Calculated properties

We ran PBEsol on rescaled r2SCAN geometries on a free-standing 0.78 nm diameter [10-10] nanowire of Ti [P63/mmc] (14 atoms per repeat) (remark: not checked against measurements; partly reconstructed from the ideal cut) and found that its per-atom excess energy E$_{exc}$ vs. bulk (0 K) is 1.111 eV per atom and its surface excess energy based on nominal area at 0 K is 2.05 J/m^2. When a freestanding (001) thin film (t = 1.29 nm) of Pt$_2$Si [No. 139] (9 atomic layers, both faces Si-terminated) is calculated with r²SCAN (remark: not checked against measurements), the formation energy per atom relative to the bulk compound at 0 K (chemical potential of excess atoms taken from silicon in the diamond structure) is 0.167 eV per atom and the surface energy per nominal area at 0 K (excess atoms referenced to diamond-cubic Si) is 1.11 J/m^2. When an unsupported nanowire of diameter 0.95 nm with its axis along [001], made of TiSi$_2$ [No. 63] (18 atoms per repeat, as Ti6Si12) is calculated with RPBE on rescaled r2SCAN geometries (remark: not checked against measurements), the per-atom excess energy E$_{exc}$ vs. bulk (0 K) is 0.764 eV per atom and the surface excess energy based on nominal area at 0 K is 2.02 J/m^2. We ran PBEsol on rescaled r2SCAN geometries on an unsupported nanowire of diameter 0.98 nm with its axis along [001], made of Cu$_3$Al [No. 59] (with the a axis shorter than b, 28 atoms per repeat, as Al7Cu21) (remark: not checked against measurements) and found that its per-atom excess energy E$_{exc}$ vs. bulk (0 K) is 0.589 eV per atom and its surface excess energy based on nominal area at 0 K is 1.93 J/m^2. We ran RPBE on rescaled r2SCAN geometries on a freestanding (110) thin film (t = 4.09 nm) of WSi$_2$ [No. 139] (18 atomic layers) (remark: not checked against measurements) and found that its per-atom excess energy E$_{exc}$ vs. bulk (0 K) is 0.089 eV per atom and its surface excess energy based on nominal area at 0 K is 2.13 J/m^2. We ran PBEsol on rescaled r2SCAN geometries on an unsupported nanowire of diameter 0.46 nm with its axis along [2$\bar{1}$$\bar{1}$0], made of Ni$_2$Al$_3$ [No. 164] (5 atoms per repeat, as Al3Ni2) (remark: not checked against measurements) and found that its per-atom excess energy E$_{exc}$ vs. bulk (0 K) is 1.567 eV per atom and its surface excess energy based on nominal area at 0 K is 2.16 J/m^2. We ran RPBE on rescaled r2SCAN geometries on an unsupported nanowire of diameter 2.1 nm with its axis along [100], made of PtAl [No. 198] (116 atoms per repeat, as Al58Pt58) (remark: not checked against measurements) and found that its per-atom excess energy E$_{exc}$ vs. bulk (0 K) is 0.258 eV per atom and its surface excess energy based on nominal area at 0 K is 1.45 J/m^2. We ran PBEsol on rescaled r2SCAN geometries on a freestanding (01$\bar{1}$2) thin film (t = 0.42 nm) of Pt$_2$Al$_3$ [No. 164] (6 atomic layers) (remark: not checked against measurements) and found that its per-atom excess energy E$_{exc}$ vs. bulk (0 K) is 0.765 eV per atom and its surface excess energy based on nominal area at 0 K is 1.63 J/m^2. We ran r²SCAN on a freestanding (110) thin film (t = 2.95 nm) of TiAl [No. 123] (indices of the four-atom cell, 21 atomic layers, both faces Al-terminated) (remark: not checked against measurements; magnetic here, unlike the bulk, perhaps spuriously) and found that its E − E$_{bulk}$ per atom (0 K, μ of excess atoms set to that of metallic Al) is 0.089 eV per atom and its 0 K surface excess energy per nominal area with a metallic Al reservoir for off-stoichiometric atoms is 1.32 J/m^2. When a freestanding (110) thin film (t = 0.21 nm) of AuAl$_2$ [No. 225] (1 atomic layer) is calculated with RPBE on rescaled r2SCAN geometries (remark: not checked against measurements), the per-atom excess energy E$_{exc}$ vs. bulk (0 K) is 0.945 eV per atom and the surface excess energy based on nominal area at 0 K is 0.86 J/m^2. We ran RPBE on rescaled r2SCAN geometries on a free-standing 0.5 nm thick (100) film of Al2Sc [Fd-3m] (5 atomic layers, both faces Al-terminated) (remark: not checked against measurements) and found that its E − E$_{bulk}$ per atom (0 K, μ of excess atoms set to that of metallic Al) is 0.515 eV per atom and its 0 K surface excess energy per nominal area with a metallic Al reservoir for off-stoichiometric atoms is 1.13 J/m^2. We ran PBEsol on rescaled r2SCAN geometries on an unsupported nanowire of diameter 0.61 nm with its axis along [0001], made of VSi$_2$ [No. 180] (15 atoms per repeat, as V5Si10) (remark: not checked against measurements; partly reconstructed from the ideal cut) and found that its per-atom excess energy E$_{exc}$ vs. bulk (0 K) is 1.106 eV per atom and its surface excess energy based on nominal area at 0 K is 2.18 J/m^2. When a freestanding (111) thin film (t = 2.96 nm) of Ta [No. 229] (31 atomic layers) is calculated with PBEsol on rescaled r2SCAN geometries (remark: not checked against measurements), the per-atom excess energy E$_{exc}$ vs. bulk (0 K) is 0.225 eV per atom and the surface excess energy based on nominal area at 0 K is 3.00 J/m^2. We ran r²SCAN on an unsupported nanowire of diameter 0.79 nm with its axis along [100], made of RhSi [No. 62] (20 atoms per repeat, as Rh10Si10) (remark: not checked against measurements; partly reconstructed from the ideal cut) and found that its per-atom excess energy E$_{exc}$ vs. bulk (0 K) is 0.903 eV per atom and its surface excess energy based on nominal area at 0 K is 2.10 J/m^2. We ran RPBE on rescaled r2SCAN geometries on a freestanding (10$\bar{1}$0) thin film (t = 1.14 nm) of Cu$_2$Al$_3$ [No. 164] (10 atomic layers, both faces Al-terminated) (remark: not checked against measurements) and found that its E − E$_{bulk}$ per atom (0 K, μ of excess atoms set to that of metallic Al) is 0.188 eV per atom and its 0 K surface excess energy per nominal area with a metallic Al reservoir for off-stoichiometric atoms is 1.13 J/m^2. We ran r²SCAN on a freestanding (101) thin film (t = 3.09 nm) of Os$_2$Al$_3$ [No. 139] (51 atomic layers, both faces Al-terminated and cut 0.59 Å above the next Al layer) (remark: not checked against measurements; magnetic here, unlike the bulk, perhaps spuriously) and found that its E − E$_{bulk}$ per atom (0 K, μ of excess atoms set to that of metallic Al) is 0.101 eV per atom and its 0 K surface excess energy per nominal area with a metallic Al reservoir for off-stoichiometric atoms is 1.83 J/m^2. When an unsupported nanowire of diameter 0.82 nm with its axis along [100], made of PtAl$_2$ [No. 225] (18 atoms per repeat, as Al12Pt6) is calculated with RPBE on rescaled r2SCAN geometries (remark: not checked against measurements), the per-atom excess energy E$_{exc}$ vs. bulk (0 K) is 0.738 eV per atom and the surface excess energy based on nominal area at 0 K is 1.37 J/m^2. We ran RPBE on rescaled r2SCAN geometries on a freestanding (001) thin film (t = 1.88 nm) of IrSi [No. 62] (24 atomic layers, both faces Si-terminated and cut 0.89 Å above the next Ir layer) (remark: not checked against measurements) and found that its per-atom excess energy E$_{exc}$ vs. bulk (0 K) is 0.189 eV per atom and its surface excess energy based on nominal area at 0 K is 1.98 J/m^2. We ran PBEsol on rescaled r2SCAN geometries on a free-standing 1.47 nm diameter [100] nanowire of OsAl [Pm-3m] (38 atoms per repeat, as Al19Os19) (remark: not checked against measurements) and found that its per-atom excess energy E$_{exc}$ vs. bulk (0 K) is 0.673 eV per atom and its surface excess energy based on nominal area at 0 K is 2.96 J/m^2. We ran RPBE on rescaled r2SCAN geometries on a freestanding (110) thin film (t = 1.46 nm) of OsSi [No. 221] (7 atomic layers) (remark: not checked against measurements) and found that its per-atom excess energy E$_{exc}$ vs. bulk (0 K) is 0.177 eV per atom and its surface excess energy based on nominal area at 0 K is 1.60 J/m^2. We ran r²SCAN on an unsupported nanowire of diameter 0.45 nm with its axis along [111], made of Nb$_3$Al [No. 223] (8 atoms per repeat, as Al2Nb6) (remark: not checked against measurements; partly reconstructed from the ideal cut; magnetic here, unlike the bulk, perhaps spuriously) and found that its per-atom excess energy E$_{exc}$ vs. bulk (0 K) is 2.320 eV per atom and its surface excess energy based on nominal area at 0 K is 2.35 J/m^2. When a freestanding (10$\bar{1}$0) thin film (t = 0.44 nm) of Pd$_2$Al$_3$ [No. 164] (4 atomic layers, both faces Al-terminated) is calculated with PBEsol on rescaled r2SCAN geometries (remark: not checked against measurements), the E − E$_{bulk}$ per atom (0 K, μ of excess atoms set to that of metallic Al) is 0.656 eV per atom and the 0 K surface excess energy per nominal area with a metallic Al reservoir for off-stoichiometric atoms is 1.46 J/m^2. When an unsupported nanowire of diameter 2.04 nm with its axis along [010], made of NiSi [No. 62] (92 atoms per repeat, as Ni46Si46) is calculated with r²SCAN (remark: not checked against measurements), the per-atom excess energy E$_{exc}$ vs. bulk (0 K) is 0.324 eV per atom and the surface excess energy based on nominal area at 0 K is 2.23 J/m^2. When a freestanding (100) thin film (t = 0.69 nm) of Ni [No. 225] (4 atomic layers) is calculated with r2SCAN on rescaled PBEsol geometries (remark: not checked against measurements), the per-atom excess energy E$_{exc}$ vs. bulk (0 K) is 0.478 eV per atom and the surface excess energy based on nominal area at 0 K is 2.53 J/m^2. When a freestanding (10$\bar{1}$1) thin film (t = 0.63 nm) of Re [No. 194] (6 atomic layers, both faces Re-terminated and cut 0.35 Å above the next layer) is calculated with RPBE on rescaled r2SCAN geometries (remark: not checked against measurements), the per-atom excess energy E$_{exc}$ vs. bulk (0 K) is 0.938 eV per atom and the surface excess energy based on nominal area at 0 K is 3.17 J/m^2.